r2SCAN meta-GGA predicts that the (110) face of Sn7Mn4Tm4 (I4/mmm, #139) has a surface energy per unit area of 1.1 J/m².
r2SCAN meta-GGA gives the (211) surface of BeZnSi2P4 (I-4) a surface energy per unit area of 1.1 J/m².
r2SCAN+rVV10 gives the (101) face of InAgI4 (I-4, #82) a surface energy per unit area of 0.2 J/m².
r2SCAN meta-GGA gives the (0001) face of Mn6ScGe6 (P6/mmm, #191) a surface energy per unit area of 1.6 J/m².
r2SCAN meta-GGA gives the (103) surface of MgGa2GeN4 (I-42m) a surface energy per unit area of 2.3 J/m².
r2SCAN meta-GGA gives the (110) surface of Cu2MnSn (Fm-3m) a surface energy per unit area of 1.0 J/m².
r2SCAN meta-GGA predicts that the (110) face of NiFe2B (Pnma, #62) has a surface energy per unit area of 2.6 J/m².
r2SCAN+rVV10 predicts that the (110) surface of P2O3F4 (Pcca) has a surface energy per unit area of 0.2 J/m².
r2SCAN meta-GGA predicts that the (301) face of TiGdO3 (Pnma, #62) has a surface energy per unit area of 1.5 J/m².
r2SCAN meta-GGA predicts that the (102) surface of CaAl2O4 (P21/m) has a surface energy per unit area of 1.3 J/m².
r2SCAN meta-GGA predicts that the (10-10) face of ZrPdF6 (Fm-3m, #225) has a surface energy per unit area of 0.6 J/m².
r2SCAN+rVV10 predicts that the (010) face of SiI2Br (Pnma, #62) has a surface energy per unit area of 0.1 J/m².